Within HSE, the (110) surface of RuRhPt2Al4 (P4mm) (4.3 Å film) is found to have a work function of 4.89 eV.